First-principles data

We ran r²SCAN on a Zn atom (bonded to 4 O; 2.58 Å from the defect) at interstitial H (charge -1; as a hydroxyl; nearest metals In at 2.4 Å, In at 2.5 Å, Zn at 2.6 Å, Zn at 2.8 Å and Ga at 3.1 Å) in reduced-density amorphous InGaZnO4 (ρ = 5.24 g cm⁻³) (remark: such values missed their lab check; a learned potential made the glass; metals trap two of the electrons, and in HSE06 such forms are almost never as stable as charge +1; includes a lasting rearrangement of the glass; the sign means little, as η is near 1) and found that its quadrupole coupling C_Q of ⁶⁷Zn is -27.9 MHz and its field-gradient asymmetry η is 0.95.